formula & space group & case & functional & remark & result & measured \\
\hline
Y3Sc3In2N8 & P2/m & neutral In vacancy (site 2 of 2), 32-atom cell, from the pure elements & HSE06 & doubtful: it includes the strain energy of another functional's geometry & defect formation enthalpy ΔHf 6.7 eV & - \\
Rh-Pt-Zn compound Rh4Pt5Zn & P4/mmm & - & MACE-MPA-0 (machine-learned potential) & - & polycrystalline shear modulus in the Voigt-Reuss-Hill approximation 89.47 GPa; E_VRH 238.0 GPa; elastic stiffness c11 376.9 GPa; elastic stiffness c12 136.6 GPa; elastic stiffness c13 191.5 GPa; elastic stiffness c33 306.7 GPa & - \\
LiScRu2O6 & Pmc21 & - & PBEsol & - & V/N 10 Å³ per atom & - \\
Pd-Au compound Pd8Au3 & C2/m & - & PBEsol & - & electronic density of states near the Fermi level (within about 0.4 eV) 1.431 states/eV per atom & - \\
BaNiSb (barium nickel antimonide) & P213 & (001)-oriented surface, 3.4 Å film & r2SCAN & doubtful & electronic density of states near the Fermi level (within about 0.2 eV) 0.912 states/eV per atom & - \\
MgCu2SnTe4 & I-42m & Ga substituting for Sn, 1 in 4 & r2SCAN+SOC & - & energy of substitution -0.5 eV & - \\
Zr3SiO & Cmcm & - & PBEsol & - & formation energy from the elements -1.6 eV per atom & - \\
Ca5Sn3H (calcium tin hydride) & Fmmm & strontium replacing calcium (4-fold site), 1 in 20 & PBEsol & - & energy of substitution 0.2 eV & - \\
Heusler TiCo2Al & Fm-3m & Ga substituting for Al, 1 in 8 & PET-OMat-S (machine-learned potential) & - & energy of substitution 0.4 eV & - \\
NiHfAs2 (nickel hafnium arsenide) & P4/nmm & (100)-oriented surface, 7.6 Å film & HISS & - & calculated Eg 0.0 eV & - \\
Nb2CSe2 & - & sheet & HSE06 & - & electronic density of states near the Fermi level (within about 0.4 eV) 0.181 states/eV per atom & - \\
Zn-Ag compound ZnAg & Fd-3m & - & SevenNet-0 (machine-learned potential) & - & formation energy from the elements -0.1 eV per atom & ZnAg (β-brass (B2), Pm-3m): formation enthalpy = -6.27 kJ/mol (298 K) \\